First-principles data

gas-phase reaction HfCp2Cl2 + H2O → HfCp2Cl(OH) + HCl; ωB97M(2)//PBE0-D3(BJ) (remark: not checked against measurements); reaction enthalpy at 298 K 46.8 kJ mol⁻¹
gas-phase reaction Al(N(CH3)2)2F → AlH(N(CH3)2)F + CH3NCH2; r2SCAN-D4//PBE0-D3(BJ) (remark: not checked against measurements); reaction enthalpy at 298 K 169.2 kJ mol⁻¹
gas-phase reaction ZnCl(NMe2) → ZnHCl + MeN=CH2; ωB97M(2)//PBE0-D3(BJ) (remark: not checked against measurements); reaction enthalpy at 298 K 91.0 kJ mol⁻¹
gas-phase reaction Al(CH3CH(CH2)CH3)2I → Al(CH3CH(CH2)CH3)2 + I; ωB97M(2)//PBE0-D3(BJ) (remark: not checked against measurements); reaction enthalpy at 298 K 371.8 kJ mol⁻¹
gas-phase reaction VCp2 + NH3 → VCp(NH2) + CpH; PBE0-D3(BJ) (remark: not checked against measurements); reaction enthalpy at 298 K 190.2 kJ mol⁻¹; reaction entropy at 298 K and 1 bar 73 J/(mol K)
gas-phase reaction SiCl3OCH(CH3)2 → CH3CHCH2 + SiCl3OH; ωB97M(2)//PBE0-D3(BJ) (remark: not checked against measurements); reaction enthalpy at 298 K 71.8 kJ mol⁻¹
gas-phase reaction CoCp(CO) + SiH3OH → CoH(OSiH3)Cp(CO), second reactant: a molecular model of a lone silanol, in its smallest model; surface modeled: silica; PBE0-D3(BJ)//ωB97X-D3(BJ) (remark: not checked against measurements); enthalpy of reaction at 298 K 39.2 kJ mol⁻¹
the gas-phase silylation Cu(Me-amd) + SiH4 → Cu(SiH3) + HMe-amd, HMe-amd: N,N'-dimethylacetamidine, Me-amd: N,N'-dimethylacetamidinate; PBE0-D3(BJ)//ωB97X-D3(BJ) (remark: not checked against measurements); enthalpy of reaction at 298 K -24.2 kJ mol⁻¹
gas-phase addition of NH3 to Nb((CH3)3CN)(N(CH3)2)3 to give Nb((CH3)3CNH)(N(CH3)2)3(NH2) (with NH3 as the second reactant); PW6B95-D3(BJ)//ωB97X-D3(BJ) (remark: not checked against measurements); enthalpy of reaction at 298 K -8.3 kJ mol⁻¹
the gas-phase reaction Hf(OtBu)4 + HF → HfF(OtBu)3 + tBuOH; ωB97M(2)//PBE0-D3(BJ) (remark: not checked against measurements); reaction enthalpy at 298 K -38.0 kJ mol⁻¹
gas-phase reaction HCl + Si(OH)(OSiH3)3 → H2O + SiCl(OSiH3)3, second reactant: a molecular model of a lone silanol; surface modeled: silica; r2SCAN-D4//ωB97X-D3(BJ) (remark: not checked against measurements); enthalpy of reaction at 298 K 13.7 kJ mol⁻¹
the gas-phase ligand exchange Si(CH3)3(N(CH3)2) + SiH2Cl2 → SiCl(CH3)3 + SiH2ClN(CH3)2; PBE0-D3(BJ)//ωB97X-D3(BJ) (remark: not checked against measurements); enthalpy of reaction at 298 K -36.9 kJ mol⁻¹
gas-phase ligand-exchange reaction RhCl(CO)2 + SiH2I2 → RhI(CO)2 + SiH2ClI; PW6B95-D3(BJ)//ωB97X-D3(BJ) (remark: not checked against measurements); enthalpy of reaction at 298 K -43.6 kJ mol⁻¹
homogeneous gas-phase protolytic reaction between Zn(C2H5)2 and HCOOH producing Zn(C2H5)(HCOO) and C2H6; ωB97M-V//ωB97X-D3(BJ); enthalpy of reaction at 298 K -135.4 kJ mol⁻¹; Gibbs free energy change for the reaction at 100 °C and 1 bar -127.1 kJ mol⁻¹; Gibbs free energy change for the reaction at 200 °C and 1 bar -124.8 kJ mol⁻¹; Gibbs free energy change for the reaction at 300 °C and 1 bar -122.3 kJ mol⁻¹; Gibbs free energy change for the reaction at 400 °C and 1 bar -119.8 kJ mol⁻¹
gas-phase ligand exchange Al(CH3CH(CH3)O)(CH3)2 + Zn(C2H5)2 → Al(CH3CH(CH3)O)(C2H5)(CH3) + Zn(C2H5)(CH3); ωB97M-V//ωB97X-D3(BJ) (remark: not checked against measurements); enthalpy of reaction at 298 K -2.5 kJ mol⁻¹; Gibbs free energy change for the reaction at 100 °C and 1 bar -1.9 kJ mol⁻¹; Gibbs free energy change for the reaction at 200 °C and 1 bar -1.7 kJ mol⁻¹; Gibbs free energy change for the reaction at 300 °C and 1 bar -1.5 kJ mol⁻¹; Gibbs free energy change for the reaction at 400 °C and 1 bar -1.3 kJ mol⁻¹
gas-phase reaction WO2Br2 → WO2Br + Br; CCSD(T)//PBE0-D3(BJ) (remark: not checked against measurements); reaction enthalpy at 298 K 380.3 kJ mol⁻¹